Computed values

Within r2SCAN+rVV10, LaBiAl₂O₆ (space group #132) (remark: doubtful: it includes the strain energy of another functional's geometry) is found to have a formation energy per atom of -3.07 eV atom⁻¹.